AlN, substitutional Mg impurity at the Al site next to a substitutional O impurity at the N site (MgAl–ON), charge +1, spin 1/2, about Cs symmetry, nucleus: N with 4 Al at 1.88 to 1.90 Å, 2.92 Å from the atom with the most spin | PBEsol on HSE06 geometries | isotropic ¹⁴N hfcc: 1.10 MHz | nitrogen-14 anisotropic hyperfine parameter (A∥ − a)/2: 2.74 MHz | ¹⁴N nuclear quadrupole coupling constant: 0.30 MHz | net unpaired spin inside the atomic Voronoi polyhedron: 0.052 electrons
wurtzite GaN (space group P63mc), Sc on Ga's site next to Zn on Ga's site, charge 0, spin 1/2, about Cs symmetry, nucleus: N with 3 Ga at 1.95 Å and 1 Zn at 2.22 Å, with the most spin | HSE | isotropic ¹⁴N hfcc: 22.5 MHz | nitrogen-14 anisotropic hyperfine parameter (A∥ − a)/2: 27.6 MHz | ¹⁴N nuclear quadrupole coupling constant: 3.86 MHz | ηQ: 0.01 | net unpaired spin inside the atomic Voronoi polyhedron: 0.575 electrons | s-projected spin magnetization within the atom's PAW sphere: 0.015 electrons